Simulation summary

compound & space group & system & theory & computed electronic band gap [eV] \\
\hline
Rh5NiAl6 & #71 & - & HISS & 0.00 \\
TiMo2 & #164 & (11-20) surface plane, film thickness 8.8 Å & HSE06 hybrid DFT & 0.00 \\
Pd3Sn4 & #12 & - & SG4 & 0.00 \\
InPd4BiSb2 & #44 & - & HSE06 hybrid DFT & 0.00 \\